Computed values

Li2MgBr4 [Cmmm, #65], ε = +1.6% along [010], all other strain components zero by HSE06 hybrid DFT -> computed band gap 5.81 eV
MnB4 [Pnnm, #58], +2.25% uniaxial deformation along [100] by vdW-DF2 -> computed band gap 0.00 eV
MoB [I4_1/amd, #141], +3% uniaxial deformation along [001] by DFT-LDA -> computed band gap 0.00 eV; vs experiment: unstrained MoB (α, I41/amd): band gap 0 eV (metallic, no gap)
ZrNi2Cd3 [P6/mmm, #191], fixed ZrNi2Zn3 cell by HSE06 hybrid DFT -> computed band gap 0.00 eV
CaYCo2Si [Imm2, #44], fixed CaYCo2Ga cell by HSE06 hybrid DFT -> computed band gap 0.00 eV
HfPt2S6 [C2/m] by HSE06 hybrid DFT -> computed band gap 1.78 eV
YHBrI [P-3m1] by r2SCANh -> computed band gap 4.11 eV
ordered Hf0.5Ti0.5Au [C2/m, #12], +1.2% uniaxial deformation along [100] by PBEsol+DMFT -> computed band gap 0.00 eV
La2Ir4GaGe3 [P-4m2], on the lattice of La2Ir4GaSi3 by vdW-DF-C09 -> computed band gap 0.00 eV
2H-ScCuO2 [P6_3/mmc, #194], +1.2% [1-100]/[11-20] shear strain by HLE17 -> computed band gap 3.01 eV; vs experiment: unstrained ScCuO2 (phase not stated): optical gap 3.3 eV
Ta2GaC MAX phase [P6_3/mmc, #194], at p = 16 GPa by DFT-LDA -> computed band gap 0.00 eV
Al2GaTe3 [C2/m, #12] by revM06 -> computed band gap 3.35 eV